First-principles data

According to HSE06 hybrid DFT, Cu2MgSnSe4 (I-4) has a computed smallest direct gap of 0.97 eV and a computed band gap including spin-orbit coupling of 0.89 eV. At the HSE06 hybrid DFT level, CdAl$_{2}$SnSb$_{4}$ (I$\bar{4}$, #82) shows a computed smallest direct gap of 0.74 eV. According to HSE06 hybrid DFT, ZnTeO$_{4}$ (Cmmm, #65) has a computed smallest direct gap of 2.23 eV. According to HSE06 hybrid DFT, CuGaSi$_{2}$As$_{4}$ (I$\bar{4}$, #82) has a computed smallest direct gap of 1.32 eV. According to r2SCAN meta-GGA, Pd$_{3}$PtI$_{4}$Br$_{4}$ (P2$_{1}$, #4) has a computed smallest direct gap of 0.90 eV. According to HSE06+D3, (Se$_{4}$)(SO$_{3}$F)$_{2}$ (P$\bar{1}$, #2) has a computed smallest direct gap of 1.80 eV, a mass per unit volume of 3.58 g/cm^3 and a formation energy with respect to competing phases of -22 meV per atom. At the r²SCAN+rVV10 level, Ga2SeS (P63mc) shows a computed smallest direct gap of 1.77 eV. At the HSE06+D3 level, C$_{7}$H$_{12}$ (P$\bar{1}$, #2) shows a computed smallest direct gap of 4.47 eV, a mass per unit volume of 1.08 g/cm^3 and a formation energy with respect to competing phases of 77 meV per atom.